## bixbyite In2O3 (Ia-3), Co on In's site, charge 0, spin 2, on the In site with 6 O at a mean 2.18 Å, about S6 symmetry, nucleus: In with 6 O at 2.13 to 2.23 Å, 3.31 Å from the atom with the most spin, mean of 6 alike
HSE06 results
remark: the isotropic part lacks core polarization
isotropic part of the ¹¹⁵In hyperfine interaction: -1.76 MHz
¹¹⁵In dipolar hyperfine coupling T (A∥ = A_iso + 2T): 0.58 MHz

## InGaZnO4 (P2/m), Ag replacing Ga, Ga and Zn ordered in rows, charge +1, spin 1/2, about Cs symmetry, nucleus: In with 6 O at 2.13 to 2.23 Å, 4.86 Å from the atom with the most spin, mean of 2 alike
HSE06 results
remark: the isotropic part lacks core polarization
isotropic part of the ¹¹⁵In hyperfine interaction: -3.62 MHz
¹¹⁵In dipolar hyperfine coupling T (A∥ = A_iso + 2T): 0.29 MHz